DFT results

TPSS gives Ni$_3$CaSi$_2$ (P6/mmm) (+2% biaxial strain in the (10-10) plane) an electronic density of states near the Fermi level (within about 0.2 eV) of 0.629 states/eV per atom.
HISS predicts that Co$_3$Pt$_2$Mn (C2/m) has an electronic density of states near the Fermi level (within about 0.2 eV) of 0.216 states/eV per atom, a spin polarization near the Fermi level of -17.68 % and a max. atomic spin moment m$_s$ of 4.143 Bohr magnetons.
r2SCAN meta-GGA gives Pd$_4$Pt$_3$Co (C2/m) an electronic density of states near the Fermi level (within about 0.2 eV) of 1.042 states/eV per atom, a spin polarization near the Fermi level of -32.43 % and a max. atomic spin moment m$_s$ of 2.306 Bohr magnetons.
LAK predicts that NiAuSn8 (C222) (-2% biaxial strain in the (001) plane) has an electronic density of states near the Fermi level (within about 0.2 eV) of 0.345 states/eV per atom.
vdW-DF2 gives Mo$_5$Ta$_3$ (Imm2) (at 8 GPa) an electronic density of states near the Fermi level (within about 0.2 eV) of 0.485 states/eV per atom.
r2SCAN meta-GGA gives Pd4Cu3Sn2 (C2/m) (+2% biaxial strain in the (100) plane) an electronic density of states near the Fermi level (within about 0.2 eV) of 0.279 states/eV per atom and an average in-plane stress (tensile positive) of 4.670 GPa.
MS-B86bl predicts that ZrAu4 (I4/m) (-1% biaxial strain in the (001) plane) has an electronic density of states near the Fermi level (within about 0.2 eV) of 0.371 states/eV per atom.
GGA-PBEsol gives Hf$_5$N$_4$ (I4/m) (-1.2% biaxial strain in the (110) plane) (remark: doubtful: the k-mesh, or the interpolation on it, may be too coarse) an electronic density of states near the Fermi level (within about 0.2 eV) of 0.435 states/eV per atom.
r²SCAN+rVV10 predicts that Mo$_2$NbTe$_6$ (C2/m) has an electronic density of states near the Fermi level (within about 0.2 eV) of 0.302 states/eV per atom.
MS2 gives Nb$_9$Mo (P4/mmm) an electronic density of states near the Fermi level (within about 0.2 eV) of 1.386 states/eV per atom.
r2SCAN meta-GGA gives La3BiSe2 (P-3m1) an electronic density of states near the Fermi level (within about 0.2 eV) of 0.482 states/eV per atom.
MS0 gives Sc2InS (R-3m) (+3% uniaxial strain along [1-100]) an electronic density of states near the Fermi level (within about 0.2 eV) of 0.465 states/eV per atom and an average electron speed at the Fermi level of 4.143 10⁵ m/s.
GGA-PBEsol predicts that BePb3Te3S (R3m) (on the lattice of BeHg3Te3S) has an electronic density of states near the Fermi level (within about 0.2 eV) of 0.393 states/eV per atom.
vdW-DF2 gives Sr2Ir2GeSi (P4mm) an electronic density of states near the Fermi level (within about 0.2 eV) of 0.550 states/eV per atom.
WC predicts that CoTiY$_2$Si$_2$ (P-4m2) has an electronic density of states near the Fermi level (within about 0.2 eV) of 1.259 states/eV per atom and a max. atomic spin moment m$_s$ of 0.000 Bohr magnetons.
HISS gives ZnRu$_4$Hf$_3$ (R-3m) an electronic density of states near the Fermi level (within about 0.2 eV) of 0.393 states/eV per atom.